With B2GP-PLYP-D3(BJ)//ωB97X-D3(BJ), we obtain for the gas-phase dissociative ionization e⁻ + GaMe(nPr) → Ga(nPr)⁺ + CH3 + 2 e⁻ (remark: not checked against measurements) a 0 K thermochemical limit for the reaction of 8.66 eV. Calculations on the gas-phase ion-pair formation e⁻ + Hf(NH2)2(NMe2) → Hf(NH2)(NMe2)⁺ + NH2⁻ + e⁻ with CCSD(T)//ωB97X-D3(BJ) (remark: not checked against measurements) yield a 0 K thermochemical limit for the reaction of 9.65 eV. With ωB97M-V//ωB97X-D3(BJ), we obtain for the electron-impact fragmentation of SiHBr2 gas into the cation SiHBr⁺ and the atomic anion Br⁻ (remark: not checked against measurements) a 0 K thermochemical limit for the reaction of 8.25 eV. With CCSD(T)//ωB97X-D3(BJ), we obtain for the gas-phase ion-pair formation e⁻ + HfF2(NH3) → HfF(NH3)⁺ + F⁻ + e⁻ (remark: not checked against measurements; the spin-orbit correction may lower a closed shell slightly too much) a 0 K thermochemical limit for the reaction of 9.43 eV. With B2GP-PLYP-D3(BJ)//ωB97X-D3(BJ), we obtain for the gas-phase dissociative ionization e⁻ + SiClBr2 → SiBr2⁺ + Cl + 2 e⁻ (remark: not checked against measurements) a 0 K thermochemical limit for the reaction of 12.00 eV. With CCSD(T)//ωB97X-D3(BJ), we obtain for the electron-impact fragmentation of CoOCl2 gas into the cation CoCl2⁺ and the atomic anion O⁻ (remark: not checked against measurements; some of this molecule's thresholds have a large triples correction) a 0 K thermochemical limit for the reaction of 11.22 eV. Calculations on Ag–I bond scission on electron attachment to gas-phase AgI giving Ag⁻ and neutral I with B2GP-PLYP-D3(BJ)//ωB97X-D3(BJ) (remark: not checked against measurements; includes a large, rough spin-orbit shift) yield a 0 K thermochemical limit for the reaction of 1.22 eV. With PBE0-D3(BJ)//ωB97X-D3(BJ), we obtain for the gas-phase dissociative ionization e⁻ + SiF3(OMe) → SiF2(OMe)⁺ + F + 2 e⁻ (remark: not checked against measurements) a 0 K thermochemical limit for the reaction of 14.74 eV. With CCSD(T)//ωB97X-D3(BJ), we obtain for the electron-impact fragmentation of GeHBr3 gas into the cation GeBr3⁺ and the atomic anion H⁻ (remark: not checked against measurements) a 0 K thermochemical limit for the reaction of 10.57 eV. Calculations on SnI2⁻ formation by electron attachment to gas-phase SnClI2 with loss of a neutral chlorine atom with ωB97M-V//ωB97X-D3(BJ) (remark: not checked against measurements) yield a 0 K thermochemical limit for the reaction of 0.19 eV. With PBE0-D3(BJ)//ωB97X-D3(BJ), we obtain for Hf(OH)3⁻ formation by electron attachment to gas-phase HfF(OH)3 with loss of a neutral fluorine atom (remark: not checked against measurements) a 0 K thermochemical limit for the reaction of 6.34 eV. With r²SCAN-D4//ωB97X-D3(BJ), we obtain for the gas-phase electron-impact dissociative ionization PH2(CF3) + e⁻ → CF3⁺ + PH2 + 2e⁻ (remark: not checked against measurements) a 0 K thermochemical limit for the reaction of 11.93 eV. With B2GP-PLYP-D3(BJ)//ωB97X-D3(BJ), we obtain for the gas-phase ion-pair formation e⁻ + GeCl3(OSiMe3) → GeCl2(OSiMe3)⁺ + Cl⁻ + e⁻ (remark: not checked against measurements) a 0 K thermochemical limit for the reaction of 8.08 eV. With ωB97M-V//ωB97X-D3(BJ), we obtain for the gas-phase ion-pair formation e⁻ + Nb(NtBu)(OH)2 → Nb(OH)2⁻ + NtBu⁺ (rearranged) + e⁻ (remark: not checked against measurements) a 0 K thermochemical limit for the reaction of 10.58 eV. Calculations on the gas-phase EI fragmentation CoOCl + e⁻ → [CoO]⁺ + Cl + 2e⁻ with ωB97M-V//ωB97X-D3(BJ) (remark: not checked against measurements) yield a 0 K thermochemical limit for the reaction of 12.65 eV. With ωB97M-V//ωB97X-D3(BJ), we obtain for the gas-phase ion-pair formation e⁻ + Fe(acac)2 → Fe(acac)⁺ + acac⁻ + e⁻ (acac: acetylacetonato) (remark: not checked against measurements) a 0 K thermochemical limit for the reaction of 8.27 eV. With ωB97M-V//ωB97X-D3(BJ), we obtain for the gas-phase dissociative ionization e⁻ + WOBr3 → WOBr2⁺ + Br + 2 e⁻ (remark: not checked against measurements) a 0 K thermochemical limit for the reaction of 11.67 eV. Calculations on the gas-phase ion-pair formation e⁻ + Et2S2 → CH3CH2S⁺ (rearranged) + CH3CH2S⁻ + e⁻ (parent molecule: diethyl disulfide) with ωB97M-V//ωB97X-D3(BJ) (remark: not checked against measurements) yield a 0 K thermochemical limit for the reaction of 8.03 eV. With r²SCAN-D4//ωB97X-D3(BJ), we obtain for the gas-phase dissociative electron attachment e⁻ + MoCl4(NCMe)2 → MoCl4(NCMe)⁻ + MeCN (NCMe: acetonitrile) (remark: not checked against measurements) a 0 K thermochemical limit for the reaction of -1.68 eV. Calculations on the gas-phase dissociative electron attachment e⁻ + Mo(PMe3)2 → Mo(PMe3)⁻ + PMe3 with B2GP-PLYP-D3(BJ)//ωB97X-D3(BJ) (remark: not checked against measurements; spin-contaminated; an electronic state is unsure) yield a 0 K thermochemical limit for the reaction of 1.22 eV. With r²SCAN-D4//ωB97X-D3(BJ), we obtain for the gas-phase dissociative ionization e⁻ + Sn(O)Me2 → SnMe2 + O⁺ + 2 e⁻ (remark: not checked against measurements) a 0 K thermochemical limit for the reaction of 17.49 eV. Calculations on the gas-phase dissociative ionization e⁻ + SnHEt → SnH + C2H5⁺ + 2 e⁻ with PBE0-D3(BJ)//ωB97X-D3(BJ) (remark: not checked against measurements) yield a 0 K thermochemical limit for the reaction of 10.20 eV. Calculations on the gas-phase ion-pair formation e⁻ + LaCl3(OMe2) → LaCl2(OMe2)⁺ + Cl⁻ + e⁻ with ωB97M-V//ωB97X-D3(BJ) (remark: not checked against measurements) yield a 0 K thermochemical limit for the reaction of 7.03 eV. Calculations on the gas-phase dissociative electron attachment e⁻ + HfEt(NMe2) → HfEt + NMe2⁻ with CCSD(T)//ωB97X-D3(BJ) (remark: not checked against measurements; the spin-orbit correction may lower a closed shell slightly too much) yield a 0 K thermochemical limit for the reaction of 3.62 eV. With r²SCAN-D4//ωB97X-D3(BJ), we obtain for the electron-impact fragmentation of MoH(CO)3 gas into the cation Mo(CO)3⁺ and the atomic anion H⁻ (remark: not checked against measurements) a 0 K thermochemical limit for the reaction of 9.24 eV. With r²SCAN-D4//ωB97X-D3(BJ), we obtain for the gas-phase dissociative electron attachment e⁻ + SnH3(SiMe3) → SnH2(SiMe3)⁻ + H (remark: not checked against measurements) a 0 K thermochemical limit for the reaction of 1.19 eV. With B2GP-PLYP-D3(BJ)//ωB97X-D3(BJ), we obtain for the gas-phase dissociative ionization e⁻ + BH2(NHMe) → BH2⁺ + NHMe + 2 e⁻ (remark: not checked against measurements) a 0 K thermochemical limit for the reaction of 14.00 eV. Calculations on the gas-phase electron-impact dissociative ionization Ge(OH)3 + e⁻ → OH⁺ + Ge(OH)2 + 2e⁻ with PBE0-D3(BJ)//ωB97X-D3(BJ) (remark: not checked against measurements) yield a 0 K thermochemical limit for the reaction of 15.04 eV. Calculations on RuO2I⁻ formation by electron attachment to gas-phase RuO2I2 with loss of a neutral iodine atom with ωB97M-V//ωB97X-D3(BJ) (remark: not checked against measurements; unsure, as CCSD(T) disagrees) yield a 0 K thermochemical limit for the reaction of -2.20 eV. With r²SCAN-D4//ωB97X-D3(BJ), we obtain for the gas-phase ion-pair formation e⁻ + Pt(OH) → Pt⁺ + OH⁻ + e⁻ (remark: not checked against measurements) a 0 K thermochemical limit for the reaction of 10.89 eV. Calculations on the gas-phase ion-pair formation e⁻ + HfCp2(NH2)2 → HfCp2(NH2)⁺ + NH2⁻ + e⁻ with B2GP-PLYP-D3(BJ)//ωB97X-D3(BJ) (remark: not checked against measurements) yield a 0 K thermochemical limit for the reaction of 8.37 eV. With PBE0-D3(BJ)//ωB97X-D3(BJ), we obtain for neutral loss of SiH3 on electron ionization of gaseous Bi(SiH3)2 (products: Bi(SiH3)⁺ + SiH3 + 2 e⁻) (remark: not checked against measurements) a 0 K thermochemical limit for the reaction of 9.62 eV.